Relaxed structures from a DFT study of interstitial F at the perfect screw dislocation in GaAs (F-43m)

They can include metastable forms and reference structures, such as a clean host or a free molecule. Learned potentials proposed many of the starting structures, and made any amorphous part.

The defect in the dipole's cell (As288FGa288, charge -1), relaxed in r2SCAN:
577
Lattice="21.2493 -19.6576 2.0034 20.655 19.6576 -2.0062 0 0 16.0337" pbc="T T T"
Ga 30.108 10.229 -0.967
As 27.776 9.466 -0.751
Ga 13.839 6.89 -0.676
As 13.843 9.343 -0.746
As 25.466 6.182 -0.558
Ga 16.157 10.179 -0.596
Ga 23.125 10.261 -0.565
As 16.154 12.633 -0.56
Ga 25.431 13.559 -0.592
As 18.51 6.123 -0.503
Ga 20.82 6.965 -0.485
As 20.811 9.42 -0.528
As 23.115 12.718 -0.506
Ga 18.465 13.473 -0.476
Ga 18.539 3.671 -0.359
As 18.443 15.923 -0.334
Ga 20.741 16.784 -0.3
Ga 40.732 0.402 0.016
As 20.665 19.232 -0.039
Ga 5.79 0.484 0.108
Ga 29.997 0.559 0.301
As 25.698 -3.656 0.385
Ga 14.121 -2.953 0.383
As 5.691 2.923 0.379
Ga 35.997 3.596 0.426
Ga 28.012 -2.808 0.468
As 33.681 2.732 0.594
Ga 8.004 3.697 0.616
As 11.85 -3.877 0.696
As 8.01 6.163 0.732
As 30.403 -6.946 0.837
Ga 11.808 -6.291 0.778
Ga 31.296 6.948 0.92
As 10.335 9.401 0.982
As 31.292 9.41 0.988
As 9.458 -6.97 1.123
Ga 10.329 6.941 1.062
Ga 32.711 -6.145 1.198
As 28.943 6.254 1.224
Ga 12.666 10.175 1.21
As 32.698 -3.662 1.291
As 12.726 2.786 1.329
Ga 28.951 3.831 1.303
Ga 26.617 10.279 1.297
As 15.017 6.092 1.375
As 17.325 9.378 1.426
As 24.296 9.454 1.423
As 26.616 12.741 1.365
Ga 14.981 13.451 1.43
Ga 7.04 -2.766 1.526
Ga 15.03 3.634 1.521
As 21.99 6.155 1.527
Ga 17.332 6.923 1.477
Ga 24.302 6.997 1.452
Ga 19.638 10.217 1.477
As 19.626 12.671 1.526
Ga 21.935 13.515 1.523
As 4.74 -3.639 1.584
Ga 35.035 -2.93 1.578
As 26.66 2.907 1.582
As 10.71 -0.564 1.659
As 19.708 2.851 1.682
Ga 22.011 3.699 1.669
As 21.899 15.967 1.678
As 34.901 -0.492 1.888
Ga 12.944 0.371 1.917
Ga 26.607 0.439 1.9
As 17.501 -0.453 2.023
As 24.338 -0.397 1.983
Ga 2.285 0.438 1.998
Ga 19.794 0.403 1.97
Ga 37.225 0.387 1.991
As 6.957 -0.331 2.093
As 20.01 -16.808 2.281
Ga 22.31 -15.955 2.3
As 22.194 -3.693 2.286
Ga 17.568 -2.904 2.275
Ga 24.495 -2.837 2.323
As 22.288 -13.5 2.44
As 19.919 -6.99 2.442
Ga 22.228 -6.146 2.445
As 15.268 -3.752 2.404
As 37.164 2.813 2.393
Ga 4.537 3.731 2.401
Ga 17.625 -12.75 2.493
Ga 24.596 -12.663 2.515
As 17.617 -10.288 2.545
As 24.591 -10.204 2.546
Ga 19.929 -9.448 2.493
Ga 15.278 -6.207 2.541
As 15.311 -13.591 2.591
As 26.908 -6.906 2.604
As 29.263 -3.63 2.607
Ga 10.61 -2.91 2.614
Ga 26.903 -9.361 2.678
As 9.175 3.015 2.72
Ga 32.475 3.623 2.728
Ga 12.966 -9.475 2.764
As 12.967 -7.024 2.775
Ga 29.238 -6.098 2.782
Ga 30.031 0.609 2.907
As 32.485 6.095 2.85
Ga 30.114 10.249 3.044
Ga 9.074 0.611 3.066
As 11.523 6.109 3.136
As 33.919 -7.033 3.198
Ga 8.289 -6.099 3.189
Ga 11.523 3.642 3.229
As 30.124 3.011 3.262
Ga 13.841 6.919 3.336
Ga 27.78 7.007 3.282
As 13.832 9.379 3.267
As 27.784 9.464 3.273
As 8.313 -3.627 3.361
Ga 31.561 -2.919 3.358
Ga 16.153 10.19 3.412
Ga 23.123 10.252 3.443
As 16.145 12.644 3.448
Ga 25.427 13.549 3.409
As 18.503 6.112 3.504
As 25.464 6.187 3.45
Ga 20.816 6.957 3.521
As 20.808 9.412 3.479
As 23.113 12.708 3.5
Ga 18.456 13.484 3.538
As 36.22 -3.754 3.569
Ga 3.544 -2.833 3.647
As 16.216 2.811 3.584
Ga 25.489 3.732 3.571
Ga 38.525 -2.913 3.686
As 23.183 2.888 3.691
Ga 18.527 3.657 3.65
As 18.425 15.937 3.684
Ga 20.726 16.791 3.716
As 38.463 -0.47 3.924
As 27.909 -0.333 3.881
As 3.386 -0.394 3.988
As 20.958 -0.424 3.997
Ga 33.9 0.344 4.031
Ga 16.263 0.372 3.966
Ga 23.235 0.439 3.969
Ga 40.75 0.401 3.993
As 20.636 19.239 3.99
As 13.935 -0.482 4.068
Ga 5.652 0.44 4.073
As 23.488 -16.771 4.277
Ga 18.815 -16.011 4.314
As 18.735 -3.727 4.293
Ga 21.035 -2.873 4.262
As 31.662 -0.583 4.307
Ga 18.758 -6.182 4.441
As 25.689 -3.639 4.39
Ga 14.076 -2.927 4.389
Ga 27.991 -2.768 4.443
As 5.71 2.908 4.391
As 18.81 -13.55 4.468
As 25.761 -13.473 4.527
Ga 21.115 -12.702 4.453
As 21.103 -10.243 4.499
Ga 23.415 -9.401 4.534
As 16.451 -7.023 4.53
As 23.408 -6.943 4.474
Ga 35.967 3.646 4.518
Ga 14.156 -12.759 4.639
Ga 16.455 -9.48 4.569
Ga 25.723 -6.099 4.563
As 33.679 2.735 4.595
Ga 28.073 -12.653 4.698
As 14.141 -10.306 4.716
As 28.075 -10.201 4.704
As 11.743 -3.66 4.679
Ga 7.996 3.835 4.678
Ga 11.759 -6.147 4.777
As 7.987 6.256 4.756
Ga 30.401 -9.422 4.934
As 30.41 -6.968 4.85
Ga 31.277 6.94 4.921
As 10.338 9.413 4.993
As 31.289 9.403 4.987
As 9.45 -6.944 5.137
Ga 10.332 6.956 5.069
Ga 32.764 -6.297 5.198
As 28.956 6.156 5.241
As 32.807 -3.884 5.277
Ga 12.665 10.184 5.253
Ga 26.606 10.287 5.302
As 12.72 2.735 5.367
Ga 28.966 3.686 5.382
As 15.012 6.073 5.379
As 17.324 9.374 5.43
As 24.293 9.448 5.432
As 26.6 12.74 5.376
Ga 7.06 -2.81 5.5
Ga 15.027 3.609 5.536
As 21.985 6.156 5.535
Ga 17.328 6.916 5.484
Ga 24.297 6.991 5.463
Ga 19.639 10.216 5.483
As 19.631 12.672 5.529
Ga 14.982 13.446 5.452
Ga 21.943 13.519 5.527
As 4.746 -3.655 5.583
Ga 35.075 -2.944 5.593
As 26.641 2.923 5.592
Ga 9.039 0.556 5.671
As 19.708 2.85 5.686
Ga 22.011 3.702 5.671
As 21.912 15.974 5.679
As 35.138 -0.499 5.932
Ga 19.778 0.401 5.946
Ga 26.739 0.484 5.864
As 17.496 -0.461 5.97
As 6.832 -0.388 6.023
As 24.434 -0.38 5.986
Ga 2.274 0.439 6.046
Ga 37.402 0.354 5.996
Ga 12.85 0.329 6.132
As 20.023 -16.809 6.275
Ga 22.316 -15.961 6.298
As 22.208 -3.681 6.303
Ga 17.558 -2.909 6.269
Ga 24.511 -2.822 6.34
As 15.26 -3.76 6.384
As 37.255 2.759 6.37
Ga 4.528 3.729 6.386
As 22.285 -13.506 6.451
Ga 17.641 -12.729 6.492
Ga 24.593 -12.664 6.526
Ga 19.934 -9.435 6.506
As 19.928 -6.979 6.456
Ga 15.274 -6.215 6.537
Ga 22.238 -6.137 6.457
As 15.341 -13.543 6.59
As 17.626 -10.271 6.562
As 24.587 -10.21 6.553
As 26.896 -6.93 6.606
As 29.218 -3.657 6.585
Ga 26.903 -9.387 6.68
As 12.958 -7.028 6.722
As 9.17 2.87 6.651
F 34.833 4.376 6.658
Ga 12.969 -9.486 6.753
Ga 29.215 -6.112 6.779
Ga 10.609 -3.014 6.826
Ga 32.563 3.664 6.792
As 31.631 -0.599 6.898
As 32.43 6.133 6.877
Ga 30.11 10.23 7.05
As 10.695 -0.588 7.082
As 11.507 6.103 7.138
Ga 8.269 -6.108 7.211
Ga 31.556 -3.019 7.159
Ga 11.479 3.641 7.204
As 33.913 -7.023 7.269
Ga 13.839 6.889 7.341
Ga 27.775 7.016 7.255
As 13.843 9.342 7.272
As 27.777 9.465 7.265
As 8.271 -3.65 7.401
As 30.159 2.9 7.355
Ga 16.157 10.177 7.421
Ga 25.432 13.557 7.425
As 18.511 6.123 7.513
As 25.465 6.18 7.457
Ga 20.822 6.964 7.532
As 20.812 9.419 7.489
Ga 23.126 10.26 7.451
As 16.155 12.631 7.456
As 23.116 12.717 7.51
Ga 18.465 13.473 7.545
As 36.217 -3.763 7.603
Ga 3.56 -2.825 7.648
As 16.24 2.817 7.601
Ga 25.481 3.724 7.604
Ga 38.516 -2.91 7.722
As 23.173 2.888 7.696
Ga 18.54 3.671 7.657
As 18.442 15.924 7.692
Ga 20.739 16.785 7.719
Ga 33.779 0.308 7.87
Ga 23.226 0.437 7.941
As 38.449 -0.47 8.016
As 3.485 -0.382 8
As 20.931 -0.419 7.99
As 27.782 -0.389 7.965
Ga 16.426 0.381 7.97
Ga 40.725 0.402 8.036
As 20.662 19.232 7.98
As 14.186 -0.504 8.056
Ga 5.788 0.484 8.126
As 23.474 -16.767 8.295
Ga 18.858 -16.006 8.321
As 18.72 -3.719 8.298
Ga 21.021 -2.868 8.266
Ga 29.981 0.59 8.294
Ga 35.846 3.679 8.295
Ga 18.748 -6.176 8.448
As 25.697 -3.656 8.402
Ga 14.121 -2.955 8.399
As 5.688 2.924 8.399
As 18.798 -13.545 8.485
As 25.763 -13.472 8.538
Ga 21.103 -12.703 8.464
As 21.106 -10.244 8.507
Ga 23.416 -9.405 8.543
As 16.439 -7.015 8.539
As 23.409 -6.949 8.484
Ga 28.012 -2.807 8.485
Ga 16.428 -9.476 8.578
Ga 25.722 -6.11 8.571
Ga 8.002 3.697 8.634
Ga 14.147 -12.833 8.68
Ga 28.069 -12.631 8.741
As 14.124 -10.315 8.725
As 28.075 -10.181 8.73
As 11.852 -3.881 8.71
As 33.595 2.666 8.711
As 8.009 6.163 8.748
Ga 11.812 -6.298 8.792
Ga 30.407 -9.409 8.946
As 30.402 -6.946 8.854
Ga 31.272 6.962 8.934
As 10.335 9.402 8.999
As 31.292 9.42 9.009
As 9.46 -6.97 9.138
Ga 10.329 6.941 9.079
Ga 32.711 -6.143 9.215
As 28.93 6.253 9.246
Ga 12.666 10.175 9.227
As 32.699 -3.661 9.306
As 12.727 2.785 9.346
Ga 28.947 3.827 9.304
Ga 26.619 10.278 9.312
As 15.018 6.091 9.392
As 17.326 9.377 9.443
As 24.297 9.453 9.44
As 26.617 12.74 9.381
Ga 14.984 13.447 9.447
Ga 7.041 -2.767 9.543
Ga 15.03 3.634 9.537
As 21.991 6.155 9.544
Ga 17.333 6.922 9.494
Ga 24.304 6.996 9.469
Ga 19.639 10.215 9.494
As 19.628 12.669 9.544
Ga 21.937 13.514 9.539
As 4.74 -3.64 9.6
Ga 35.038 -2.931 9.601
As 26.655 2.908 9.601
As 10.711 -0.566 9.675
As 19.709 2.851 9.699
Ga 22.012 3.699 9.684
As 21.901 15.966 9.695
As 34.899 -0.494 9.918
Ga 12.945 0.37 9.934
Ga 26.604 0.44 9.916
As 17.501 -0.452 10.04
As 24.337 -0.396 10
Ga 2.282 0.438 10.017
Ga 19.794 0.404 9.986
Ga 37.212 0.413 10.007
As 6.958 -0.332 10.11
As 20.013 -16.807 10.308
Ga 22.31 -15.955 10.324
As 22.195 -3.689 10.303
Ga 17.568 -2.904 10.291
Ga 24.496 -2.835 10.34
As 37.119 2.855 10.312
As 15.268 -3.751 10.421
Ga 4.535 3.731 10.422
As 22.283 -13.5 10.459
Ga 17.637 -12.723 10.53
Ga 24.591 -12.662 10.532
Ga 19.934 -9.436 10.509
As 19.924 -6.981 10.459
Ga 22.231 -6.141 10.462
As 17.626 -10.268 10.561
As 24.592 -10.203 10.563
As 26.909 -6.904 10.621
Ga 15.277 -6.206 10.556
As 29.267 -3.625 10.624
Ga 10.611 -2.913 10.629
As 15.336 -13.523 10.685
Ga 26.904 -9.359 10.695
As 9.176 3.015 10.736
Ga 12.974 -9.48 10.765
As 12.967 -7.026 10.793
Ga 29.24 -6.093 10.799
Ga 32.439 3.621 10.787
Ga 30.026 0.607 10.906
As 32.476 6.099 10.857
Ga 9.075 0.61 11.082
Ga 30.114 10.251 11.061
As 33.92 -7.032 11.215
Ga 8.291 -6.101 11.205
Ga 11.524 3.642 11.245
As 11.523 6.109 11.152
As 30.097 3.008 11.284
Ga 27.778 7.009 11.301
As 13.832 9.379 11.284
As 27.784 9.467 11.292
As 8.314 -3.629 11.378
Ga 31.567 -2.907 11.372
Ga 13.841 6.919 11.352
Ga 16.154 10.188 11.43
Ga 25.429 13.548 11.425
As 18.504 6.112 11.522
As 25.463 6.188 11.471
Ga 20.817 6.955 11.538
As 20.81 9.411 11.496
Ga 23.124 10.251 11.46
As 16.147 12.642 11.465
As 23.115 12.707 11.516
As 36.224 -3.76 11.586
As 16.217 2.811 11.601
Ga 25.485 3.732 11.587
Ga 18.456 13.486 11.552
Ga 38.521 -2.896 11.706
Ga 3.545 -2.834 11.664
As 23.181 2.888 11.709
Ga 18.528 3.657 11.667
As 18.426 15.941 11.696
Ga 20.728 16.792 11.731
As 38.45 -0.444 11.945
As 27.909 -0.333 11.896
As 3.388 -0.395 12.003
As 20.958 -0.423 12.015
Ga 16.263 0.372 11.983
Ga 23.236 0.439 11.986
Ga 40.744 0.406 12.011
As 20.637 19.24 12.002
As 13.935 -0.481 12.085
Ga 5.654 0.44 12.09
Ga 33.9 0.371 12.063
As 23.485 -16.771 12.301
Ga 18.788 -16.01 12.332
As 18.735 -3.725 12.31
Ga 21.035 -2.872 12.279
As 31.663 -0.564 12.322
As 25.689 -3.639 12.406
Ga 14.077 -2.926 12.406
As 5.712 2.908 12.408
Ga 35.997 3.623 12.427
As 18.813 -13.547 12.498
As 25.762 -13.473 12.543
Ga 21.116 -12.701 12.478
As 21.104 -10.241 12.515
As 16.451 -7.019 12.547
As 23.409 -6.942 12.491
Ga 18.758 -6.18 12.458
Ga 27.991 -2.766 12.459
Ga 16.454 -9.475 12.584
Ga 23.416 -9.4 12.551
Ga 25.724 -6.098 12.58
Ga 14.147 -12.734 12.69
Ga 28.073 -12.653 12.714
As 14.135 -10.287 12.743
As 28.075 -10.2 12.721
As 11.743 -3.659 12.696
As 33.684 2.786 12.665
Ga 7.998 3.835 12.695
Ga 11.759 -6.146 12.792
As 7.988 6.257 12.771
As 30.411 -6.966 12.867
Ga 31.288 6.934 12.922
Ga 30.401 -9.42 12.951
As 10.339 9.414 13.009
As 31.286 9.4 13.007
Ga 10.334 6.957 13.085
As 9.45 -6.942 13.157
Ga 32.763 -6.294 13.214
As 32.806 -3.88 13.292
As 28.962 6.163 13.262
Ga 12.665 10.185 13.269
Ga 26.606 10.289 13.319
As 12.72 2.736 13.384
Ga 28.948 3.695 13.382
As 15.012 6.074 13.395
As 17.324 9.374 13.447
As 26.6 12.741 13.394
Ga 7.062 -2.81 13.516
Ga 17.328 6.916 13.501
Ga 24.297 6.992 13.482
As 24.292 9.449 13.45
Ga 19.639 10.216 13.498
As 19.631 12.672 13.543
Ga 14.983 13.445 13.467
Ga 21.943 13.519 13.543
As 4.748 -3.656 13.599
Ga 35.076 -2.953 13.604
As 26.633 2.923 13.612
Ga 15.028 3.609 13.553
As 21.985 6.156 13.553
Ga 9.041 0.557 13.687
As 19.707 2.851 13.704
Ga 22.01 3.703 13.689
As 21.913 15.974 13.694
As 35.141 -0.506 13.941
Ga 26.742 0.483 13.879
As 17.496 -0.46 13.988
As 6.833 -0.389 14.039
As 24.436 -0.38 14.004
Ga 19.778 0.401 13.964
Ga 37.384 0.381 14.021
Ga 12.85 0.33 14.149
Ga 2.276 0.438 14.061
As 20 -16.806 14.295
Ga 22.302 -15.961 14.319
As 22.207 -3.682 14.319
Ga 17.558 -2.908 14.286
As 15.26 -3.759 14.402
Ga 24.51 -2.823 14.357
As 37.193 2.814 14.381
Ga 4.529 3.729 14.4
As 22.292 -13.505 14.469
Ga 17.627 -12.738 14.519
Ga 24.599 -12.664 14.543
Ga 19.933 -9.44 14.52
As 19.925 -6.982 14.472
Ga 22.236 -6.139 14.473
As 15.314 -13.572 14.642
As 17.621 -10.278 14.575
As 24.588 -10.209 14.57
As 26.899 -6.928 14.623
Ga 15.275 -6.213 14.553
As 29.223 -3.651 14.602
Ga 26.905 -9.385 14.697
As 12.955 -7.017 14.744
As 9.172 2.871 14.668
Ga 12.957 -9.471 14.76
Ga 29.219 -6.108 14.796
Ga 10.609 -3.013 14.843
Ga 32.444 3.639 14.796
As 31.649 -0.588 14.919
As 32.46 6.106 14.874
As 10.695 -0.587 15.099
Ga 8.268 -6.106 15.229
Ga 31.563 -3.012 15.177
Ga 11.48 3.641 15.22
As 11.508 6.103 15.155
As 33.913 -7.021 15.285
Ga 27.777 7.018 15.274
As 8.271 -3.649 15.42
As 30.127 2.875 15.361
As 36.218 -3.763 15.617
As 16.24 2.817 15.618
Ga 25.478 3.726 15.624
Ga 38.516 -2.906 15.73
Ga 3.562 -2.826 15.664
As 23.172 2.888 15.714
Ga 33.807 0.329 15.867
As 38.453 -0.462 16.022
As 3.488 -0.382 16.015
As 20.931 -0.42 16.008
As 27.786 -0.387 15.982
Ga 16.426 0.381 15.987
Ga 23.227 0.437 15.959
As 14.185 -0.503 16.073
As 23.474 -16.768 16.308
Ga 18.836 -15.995 16.342
As 18.72 -3.721 16.315
Ga 21.021 -2.869 16.283
As 18.809 -13.54 16.496
Ga 21.116 -12.7 16.479
As 21.106 -10.243 16.523
As 23.409 -6.948 16.501
Ga 18.749 -6.178 16.465
As 25.767 -13.472 16.555
Ga 16.444 -9.476 16.594
Ga 23.417 -9.404 16.56
As 16.437 -7.016 16.557
Ga 25.723 -6.11 16.587
Ga 14.135 -12.754 16.677
As 14.122 -10.285 16.743
As 28.076 -10.182 16.747
Ga 28.072 -12.631 16.758
Ga 30.408 -9.41 16.963
